crystal	space group	case	theory	work function [eV]
PtMg$_2$SrGe	I4mm	(100) slab, 6.6 Å film	optB88-vdW	3.48